{"formula": "rhombohedral Li3TiV3O8", "sg": "R-3m", "xc": "r2SCAN+U", "volume [Å³ per atom]": 10}